Calculated properties

m-HfO2, argon at an interstitial site, optimal growth conditions for doping, Ar at 0 eV on a chemical-potential scale where the pure element is 0
functional: r²SCAN with HSE06 band edges
remark: a lower state may be missing; the defect may not keep this charge in a larger cell; not checked against measurements
formation energy E_f of the defect with charge -2 for a Fermi level at the top of the valence band: 18.57 eV

atomic N adsorbed on hydroxylated bixbyite In2O3(111), with 3.4 bridging OH per nm², 0.56/nm² coverage
functional: r²SCAN+rVV10
remark: the gap nearly closes, so it's sensitive to the cell and method; a bond of the surface opens
net atoms-in-molecules (Bader) charge on the adsorbate: -0.46 e
adsorption-induced change in vacuum level, ΔE_vac: 0.09 eV
absolute Hirshfeld spin moment of the adsorbate: 0.60 μ_B

WH2F⁺ → F⁺ + WH2 in the gas phase
functional: ωB97M-V//ωB97X-D3(BJ)
remark: not checked against measurements
dissociation energy D_0: 14.79 eV

pristine am-InGaZnO4 surface, N atom (bonded to 2 C, and to Zn of the surface) of intact adsorbed pyridine, adsorption density 0.86 nm⁻²
functional: r²SCAN ΔSCF on r²SCAN+rVV10 geometries
remark: not checked against measurements; one small patch, and a learned potential made the glass
core-level N 1s binding-energy shift (relative to N bonded to 2 C in gaseous pyridine): 1.45 eV
initial-state part of the N 1s shift (relative to N bonded to 2 C in gaseous pyridine): 2.88 eV
final-state (screening) part of the N 1s shift (relative to N bonded to 2 C in gaseous pyridine): -1.43 eV

clean AlN(11-20), neutral Ge atom on Al's site, 1.07 nm² cell
functional: HSE06-D3(BJ)//r²SCAN+rVV10
remark: its k-points omit Γ, so the gap may be too wide; the reference has a trapped carrier, so it depends on that one's depth
computed gap of the thin slab with its surface states (with Ge in the fifth atomic layer): 1.08 eV
highest occupied level of the slab (with Ge in the fifth atomic layer, relative to vacuum): -3.37 eV
lowest unoccupied level of the slab (with Ge in the fifth atomic layer, relative to vacuum): -2.29 eV

Pt(111) (clean surface), reaction Hf(MeCp)2Me2 → Hf(MeCp)2Me* + Me* (Hf(MeCp)2Me2 = dimethylbis(methylcyclopentadienyl)hafnium), surface cell area 1.07 nm²
functional: rev-vdW-DF2//r²SCAN+rVV10
remark: r2SCAN+rVV10 missed its lab check on barriers; a lower, reacted state exists; its electronic state is in doubt
ΔE‡ (from the adsorbed state): 0.33 eV

model SiOCH: methylated a-SiO2, 2.8 Si-CH3 nm⁻², 1.4 OH nm⁻², reaction O-H* + SiMe2(tBu)(NMe2) → O-SiMe2(tBu)* + HNMe2 (SiMe2(tBu)(NMe2) = (tert-butyl)(dimethylamino)dimethylsilane), surface cell area 1.45 nm², p = 10 Pa
functional: transition-state theory on r²SCAN+rVV10
remark: this method missed its lab check on sticking probabilities; one patch of a glass that a learned potential made; the slab may have a lower form
log10(net TOF / s⁻¹) at 150 °C, without competing reactions: -2.1
log10(net TOF / s⁻¹) at 250 °C, without competing reactions: -2.4
log10(net TOF / s⁻¹) at 350 °C, without competing reactions: -2.6
log10(net TOF / s⁻¹) at 450 °C, without competing reactions: -2.7

CH3CH(CH3)CH2CH(CH3)CH3(ads) → CH3CH(CH3)CH2C(CH3)CH3(ads) + H(ads) on the Ru(0001) surface
functional: harmonic transition-state theory on RPBE//rev-vdW-DF2
log10 kb (s⁻¹ per site, unit coverages) at 300 °C: 7.9
log10 of the reactive sticking coefficient at 300 °C: -18.9

isolated neutral Zn–I atom pair, lowest state found, a positive value means I is the positive end of the dipole
functional: scalar-relativistic r²SCAN
electric dipole moment at an internuclear distance of 1.3 Å: 1.34 D
electric dipole moment at an internuclear distance of 1.4 Å: 1.17 D
electric dipole moment at an internuclear distance of 1.5 Å: 0.98 D
electric dipole moment at an internuclear distance of 1.6 Å: 0.79 D
electric dipole moment at an internuclear distance of 1.8 Å: 0.34 D
electric dipole moment at an internuclear distance of 2 Å: -0.26 D

TiN (100), bare, reaction pyridine → C5H4N* + H* (by C-H scission, with the H going to the surface's N), surface cell area 1.16 nm²
functional: rev-vdW-DF2//r²SCAN+rVV10
remark: r2SCAN+rVV10 missed its lab check on barriers; its electronic state is in doubt
ΔE‡ (from the adsorbed state): 1.13 eV
ETS relative to the separated reactants: 0.19 eV

parallel bilayer of GaS on H-MoTe2 in AbA AbbA stacking, site order bottom to top, uppercase = anion, coherently strained layers
functional: HSE06-D3(BJ) on r²SCAN+rVV10 geometries
remark: not checked against measurements
electrostatic potential jump from the vacuum below to the vacuum above: 29.1 mV

ZrO2:B (Pca2₁, 6.25% cation-site substitution, 1.56% of O sites vacant for charge balance), relaxed lattice parameters and positions (zero stress), one Zr30B2O63 SQS, no configurational averaging
functional: r²SCAN+rVV10
CN_eff(B): 3.0
average bond distance of B to its bonded neighbors: 1.395 Å
CN_eff(Zr): 6.6
average bond distance of Zr to its bonded neighbors: 2.139 Å
CN_eff(O): 3.1
average bond distance of O to its bonded neighbors: 2.064 Å